- La₃Mg₇In₄ (Immm, orthorhombic): DFT-r2SCAN formation energy -0.4 eV/atom